According to WC, CdHg5Se3Te3 [P3m1] (remark: doubtful: it includes the strain energy of another functional's geometry) has an energy of formation of -0.21 eV/atom.

According to HSE06, Ag₂ZrP₂ [P3̄m1, #164] (remark: without LO-TO splitting) has a top optical phonon of 294 cm-1.